First-principles data

In₅Ga₂P₄As₃ (Cm); r2SCAN; a-axis lattice constant 18.07 Å; unit cell dimension b 4.140 Å; lattice parameter c 10.16 Å
InSb₂S₄F, point defect Ge_Sb (5-fold site) in a sheet, substitution level 1/8; HISS; calculated widest gap in the density of states around E_F 1.607 eV; calculated HOMO-LUMO energy gap ΔE_HL 1.607 eV; total magnetization of the cell 1 μB; highest spin magnetic moment among all atomic sites 0.252 μB
Zr₄Zn₂S(010) surface (C2/m), 9.4 Å thick layer; HSE06; electronic density of states near the Fermi level (within about 0.2 eV) 0.680 states/eV per atom
Mg₂NiCu₃ (R-3m), point defect Al_Mg, substitution level 1/8; BLYP; electronic density of states near the Fermi level (within about 0.4 eV) 0.372 states/eV per atom
Pb₂SnSTe₂ (P-3m1), point defect Se_S, substitution level 1/4; PET-MAD-S 1.6 (machine-learned potential); ΔE_sub -0.01 eV
KBiTe2 (R-3m), (10-10) surface, 5.2 Å film; PBEsol+D3(BJ) (remark: doubtful); vacuum work function 4.70 eV
TbH₂O₂Cl (P2₁/m); HLE17 (remark: not the ground state); highest spin magnetic moment among all atomic sites 5.638 μB
ZrSnS₄ (Cm), freestanding sheet, 2-layer-thick film; r2SCAN+D3(BJ); CBM depth below vacuum 6.27 eV
In2GeTe (I-42d), (110) surface, 9.0 Å film; LDA; CBM depth below vacuum 3.95 eV
MgPd₅Ag₄(101) surface (P4/mmm), 6.2 Å thick layer; HSE06; electronic density of states near the Fermi level (within about 0.2 eV) 0.189 states/eV per atom
VHf₂TaC₄ (R-3m); v2-sregTM; electronic density of states near the Fermi level (within about 0.4 eV) 0.332 states/eV per atom
ScV₂Ga₄(101) surface (I4/mmm), 16.0 Å thick layer; WC (remark: doubtful: it includes the strain energy of another functional's geometry); surface energy σ 1.72 J m-2
Pt₂S₂SeTe (Cm), point defect Cr_Pt (next to 1 S, 2 Se and 3 Te), substitution level 1/12; r2SCAN (remark: doubtful: it includes the strain energy of another functional's geometry); ΔE_sub -0.27 eV
Ti₃Ir₃Si₂Ge (P-6); PBEsol; calculated band gap 0.00 eV
spinel Lu₂MnSe₄; PBEsol+DMFT; maximum dynamically screened moment of a d shell in the paramagnetic state 4.789 μB; maximum equal-time d-shell moment 4.811 μB
SrCaMgPBi (Cmc2₁); HSE06; calculated band gap 1.26 eV
ScRh₆P₄ (P-6); LDA; electronic density of states near the Fermi level (within about 0.4 eV) 0.477 states/eV per atom
Ba₂NiBiO₆ (Fm-3m), point defect Ge_Ni, substitution level 1/4; HSE06; electronic density of states near the Fermi level (within about 0.4 eV) 0.130 states/eV per atom
BaPt2Cd4 (P42/mnm); HSE06; electronic density of states near the Fermi level (within about 0.4 eV) 0.316 states/eV per atom
TaNb₃N₄ (Amm2), point defect V_N⁰ (next to 4 Nb and 2 Ta), relative to the pure elements, supercell of 24 atoms; TM (remark: doubtful: it includes the strain energy of another functional's geometry); energy of formation 4.72 eV
TaPt₃Se₆Te₂ (P3m1), point defect Te_Pt⁰ (site 3 of 3), 36 atoms/cell; mBEEF; electronic density of states near the Fermi level (within about 0.4 eV) 0.351 states/eV per atom
Ba2TiMnSe6, (10-10) film, about 12 Å thick, with S for the outermost Se; HSE06 (remark: doubtful); calculated band gap 0.22 eV
Au₃Cu (I4/mmm); r2SCAN; a-axis lattice constant 4.004 Å; lattice parameter c 16.11 Å; mass density 16.83 g/cm^3; ⟨d_NN⟩ 2.827 Å; shortest interatomic contact 2.823 Å
Mo₂STe₃ (C2/m), freestanding sheet, 3-layer-thick film; LDA (remark: doubtful); CBM depth below vacuum 4.53 eV